Computed values

When melt-quenched amorphous AsTeSe (atomic ratio As:Te:Se = 31:29:40) is calculated with r²SCAN (remark: a learned potential made the glass), the static dielectric constant is 18.7.
We ran r2SCAN with HSE06's shift on melt-quenched amorphous Hf₂₇.₃Si₆O₆₆.₇ (remark: a learned potential made the glass) and found that its calculated Tauc gap is 5.68 eV and its refractive index at 633 nm is 1.996.
We ran r2SCAN with HSE06's shift on amorphous Si79B21 oxide (remark: a learned potential made the glass) and found that its calculated Tauc gap is 8.29 eV and its refractive index at 633 nm is 1.465.
When amorphous In65Sn35 oxide is calculated with r2SCAN+rVV10 (remark: a learned potential made the glass), the density is 6.733 g/cm³, the Young's modulus is 111 GPa, the mean coordination of the cations is 5.69, the mean bond length is 2.120 Å and the formation energy is -1.77 eV/atom.
We ran r²SCAN on melt-quenched amorphous Sn₂₄.₁Zn₉.₃Ga₃.₇O₆₃ (remark: a learned potential made the glass) and found that its static dielectric constant is 14.3.
When melt-quenched amorphous GeSbSeS (atomic ratio Ge:Sb:Se:S = 6:17:64.7:12.3) is calculated with a learned potential, the density is 4.385 g/cm³ and the number density is 32.97 atoms/nm³.
When melt-quenched amorphous SnGeSbSe (atomic ratio Sn:Ge:Sb:Se = 15:13:22:50) is calculated with r²SCAN (remark: a learned potential made the glass), the static dielectric constant is 31.6.
We ran r2SCAN+rVV10 on melt-quenched amorphous B₁₅.₄Si₁₃.₆P₅.₉O₆₅.₁ (remark: a learned potential made the glass) and found that its density is 2.129 g/cm³, its Young's modulus is 41.1 GPa, its mean coordination of the cations is 3.62, its mean bond length is 1.511 Å and its formation energy is -2.64 eV/atom.
We ran r2SCAN with HSE06's shift on melt-quenched amorphous GeSbTeSe (atomic ratio Ge:Sb:Te:Se = 10:10:58:22) (remark: a learned potential made the glass) and found that its refractive index at 1550 nm is 4.174.
When amorphous Ca40Al33Si27 oxide is calculated with r2SCAN with HSE06's shift (remark: a learned potential made the glass), the calculated Tauc gap is 5.89 eV and the refractive index at 633 nm is 1.663.
When amorphous B57Si24Ca19 oxide is calculated with r2SCAN with HSE06's shift (remark: a learned potential made the glass), the calculated Tauc gap is 6.93 eV and the refractive index at 633 nm is 1.552.
When melt-quenched amorphous Al₂₇.₃Si₄.₉Ti₃Hf₂.₇O₆₂.₁ is calculated with r2SCAN+rVV10 (remark: a learned potential made the glass), the density is 3.728 g/cm³, the Young's modulus is 149 GPa, the mean coordination of the cations is 4.77, the mean bond length is 1.833 Å and the formation energy is -3.22 eV/atom.
When melt-quenched amorphous Zr₂₄Si₉.₃O₆₆.₇ is calculated with r2SCAN+rVV10 (remark: a learned potential made the glass), the density is 4.578 g/cm³, the Young's modulus is 124 GPa, the mean coordination of the cations is 5.78, the mean bond length is 2.041 Å and the formation energy is -3.44 eV/atom.
We ran r2SCAN+rVV10 on melt-quenched amorphous Hf₂₂.₇La₁₂.₈O₆₄.₅ (remark: a learned potential made the glass) and found that its density is 8.170 g/cm³, its Young's modulus is 118 GPa, its mean coordination of the cations is 6.58, its mean bond length is 2.257 Å and its formation energy is -3.77 eV/atom.
We ran r²SCAN on melt-quenched amorphous Al₁₅.₉Sn₁₂.₄Zn₁₁.₆O₆₀.₂ (remark: a learned potential made the glass) and found that its static dielectric constant is 11.2.
We ran r2SCAN with HSE06's shift on amorphous Al46Ca25B19Si10 oxide (remark: a learned potential made the glass) and found that its calculated Tauc gap is 6.19 eV and its refractive index at 633 nm is 1.641.
We ran r2SCAN+rVV10 on melt-quenched amorphous Ti₂₃.₇Zr₉.₇O₆₆.₇ (remark: a learned potential made the glass) and found that its density is 4.431 g/cm³, its Young's modulus is 130 GPa, its mean coordination of the cations is 5.98, its mean bond length is 2.007 Å and its formation energy is -3.40 eV/atom.
We ran r²SCAN on melt-quenched amorphous AsS (atomic ratio As:S = 34:66) (remark: a learned potential made the glass) and found that its static dielectric constant is 7.81.
When melt-quenched amorphous GeTeSe (atomic ratio Ge:Te:Se = 30:15:55) is calculated with r²SCAN (remark: a learned potential made the glass), the static dielectric constant is 10.5.
We ran r²SCAN on melt-quenched amorphous Ga₁₆.₃Sn₁₄Zn₈.₆O₆₁.₁ (remark: a learned potential made the glass) and found that its static dielectric constant is 13.9.
When a-FeSiP (atomic ratio Fe:Si:P = 74:10:16) is calculated with r²SCAN (remark: a learned potential made the glass), the density is 6.924 g/cm³, the mean coordination is 12.2, the mean bond length is 2.558 Å and the formation energy is -0.137 eV/atom.
When melt-quenched amorphous Sc₁₈.₃Hf₁₃.₄La₅.₆O₆₂.₇ is calculated with r2SCAN with HSE06's shift (remark: a learned potential made the glass), the calculated Tauc gap is 5.36 eV and the refractive index at 633 nm is 2.081.
We ran r2SCAN with HSE06's shift on melt-quenched amorphous GeSeS (atomic ratio Ge:Se:S = 47:25:28) (remark: a learned potential made the glass) and found that its refractive index at 1550 nm is 3.032.
We ran r2SCAN+rVV10 on melt-quenched amorphous Hf₁₉.₇Si₁₃.₇O₆₆.₇ (remark: a learned potential made the glass) and found that its density is 6.307 g/cm³, its Young's modulus is 104 GPa, its mean coordination of the cations is 5.30, its mean bond length is 1.953 Å and its formation energy is -3.36 eV/atom.